At the RPBE level, rock-salt YSb [Fm-3m] shows an average DOS within approximately ±0.2 eV of the Fermi level of 0.140 states/eV per atom. According to r2SCAN+SOC, tetragonal YC$_2$ [I4/mmm] has an average DOS within approximately ±0.2 eV of the Fermi level of 0.246 states/eV per atom and a mean Fermi speed of 9.609 10⁵ m/s. According to PBEsol, Ti2InC [P63/mmc] (at 7.5 GPa) has an average DOS within approximately ±0.2 eV of the Fermi level of 0.298 states/eV per atom. At the PBEsol level, rock-salt NbC [Fm$\bar{3}$m] shows an average DOS within approximately ±0.2 eV of the Fermi level of 0.361 states/eV per atom, a mean Fermi speed of 8.164 10⁵ m/s, an isotropically averaged Drude plasma energy of 7.558 eV and a directionally averaged resistivity–mean free path product of 7.111 10⁻¹⁶ Ω m². According to PBEsol+SOC, AlB2-type HfB$_2$ [P6/mmm] has an average DOS within approximately ±0.2 eV of the Fermi level of 0.099 states/eV per atom. According to PBEsol, L12 Ir$_3$Zr (+1.5% biaxial strain parallel to (001)) has an average DOS within approximately ±0.2 eV of the Fermi level of 0.675 states/eV per atom, a mean Fermi speed of 5.270 10⁵ m/s, an isotropically averaged Drude plasma energy of 6.210 eV, a Drude ħω_p (ab-plane component) of 6.120 eV, a c-axis Drude plasma frequency of 6.385 eV and a directionally averaged resistivity–mean free path product of 7.781 10⁻¹⁶ Ω m². Experimentally, TaN (ε, P-62m) has a Young's modulus of 575.65 GPa (293 K). At the PBEsol level, theta-TaN [P$\bar{6}$m2] shows an average DOS within approximately ±0.2 eV of the Fermi level of 0.036 states/eV per atom, an arithmetic mean of the Voigt and Reuss shear moduli of 256.1 GPa, a Young's modulus (Voigt–Reuss–Hill average) of 622.6 GPa, an elastic tensor component C$_{11}$ of 673.6 GPa, an elastic tensor component C$_{12}$ of 218.8 GPa and an elastic tensor component C$_{13}$ of 161.9 GPa. According to AM05, rock-salt LaTe has an average DOS within approximately ±0.2 eV of the Fermi level of 0.665 states/eV per atom and a mean Fermi speed of 6.816 10⁵ m/s. According to LDA, GaTi$_2$ [P6$_3$/mmc] has an average DOS within approximately ±0.2 eV of the Fermi level of 1.112 states/eV per atom. According to PBEsol, half-Heusler SnAuMg has an average DOS within approximately ±0.2 eV of the Fermi level of 0.340 states/eV per atom, a mean Fermi speed of 10.11 10⁵ m/s, an arithmetic mean of the Voigt and Reuss shear moduli of 30.58 GPa, a Young's modulus (Voigt–Reuss–Hill average) of 81.12 GPa, an elastic tensor component C$_{11}$ of 111.3 GPa and an elastic tensor component C$_{12}$ of 61.24 GPa. At the AM05 level, Ru3Al [Pm-3n] (remark: doubtful) shows an average DOS within approximately ±0.2 eV of the Fermi level of 1.156 states/eV per atom. According to optB86b-vdW, α-Zr (external pressure of 2 GPa) has an average DOS within approximately ±0.2 eV of the Fermi level of 1.014 states/eV per atom and a mean Fermi speed of 3.373 10⁵ m/s.